{"formula": "NiRhAs", "sg": "P4/nmm", "case": "(112) surface, no spin", "xc": "r2SCAN meta-GGA", "work function [eV]": 4.72}
{"formula": "AlPd4Sb (100) surface", "sg": "Pnma", "xc": "r2SCAN meta-GGA", "work function [eV]": 4.39}
{"formula": "Zr5Ga3C", "sg": "P63/mcm", "case": "(10-10) surface", "xc": "r2SCAN meta-GGA", "work function [eV]": 4.74}
{"formula": "CoNi7Si8", "sg": "P-1", "case": "(100) surface, no spin", "xc": "r2SCAN meta-GGA", "work function [eV]": 4.69}
{"formula": "W3Ti (114) surface", "sg": "Immm", "xc": "r2SCAN meta-GGA", "work function [eV]": 4.28}
{"formula": "orthorhombic NiGe", "sg": "Pnma", "case": "(210) surface, no spin", "xc": "r2SCAN meta-GGA", "work function [eV]": 4.97}
{"formula": "LaMg2Pd", "sg": "Cmcm", "case": "(041) surface", "xc": "r2SCAN meta-GGA", "work function [eV]": 3.05}
{"formula": "Y4AlSe3", "sg": "I4/mmm", "case": "(100) surface", "xc": "r2SCAN meta-GGA", "work function [eV]": 3.22}
{"formula": "Mo5C2 (31-1) surface", "sg": "C2/c", "xc": "GGA-PBEsol", "work function [eV]": 3.85}
{"formula": "V2MgO5 (011) surface", "sg": "Cmcm", "xc": "r2SCAN meta-GGA", "work function [eV]": 5.14}
{"formula": "AgSbTe", "sg": "Pnma", "case": "(100) surface", "xc": "r2SCAN meta-GGA", "work function [eV]": 4.51}
{"formula": "Cr3Si-type Mo3Si (100) surface", "xc": "r2SCAN meta-GGA", "work function [eV]": 4.37}